crystal  case  theory  remark  formation energy referenced to solid Ir and gas-phase CH₄ and H₂ [eV]  E_ads − E_ads(clean surface), positive if weaker [eV]
Ir(cyclo[C(CHCH3)CHCHCHCH]) adsorbed on Ir(111) precovered with 3.9 N per nm²  1.03 nm² cell  r²SCAN+rVV10//rev-vdW-DF2  the same calculation in rev-vdW-DF2 missed its lab check on clean surfaces  7.63  0.56